Calculated properties

1. YF3(010) facet, top Y atom (originally bonded to 8 F) carrying 3 CH3 (the surface has 3 F fewer), surface unit cell of 1.66 nm²: r2SCAN+rVV10 atoms-in-molecules (AIM) Bader charge of Y 2.27 e, total Bader charge on the ligands -1.98 e, displacement of the Y atom toward the vacuum 0.09 Å, minimum Y-surface bond length 2.20 Å, CN of Y to the surface (remaining bonds, excluding ligands) 5